Compound	Symmetry	System	Theory	Average DOS within approximately ±0.2 eV of the Fermi level [states/eV per atom]
Al1 P1 Pt5	P4/mmm, no. 123	with the lattice vectors of Pt5InP	DFT-PBE	0.181